SrCo2Sb2 in No. 139 by OFR2 => magnetic moment 0.34 Bohr magnetons per atom